First-principles data

Formula, Space group, Method, Average electron effective mass [m_e]
Cs4H4Se3S, Cm, r²SCAN, 0.39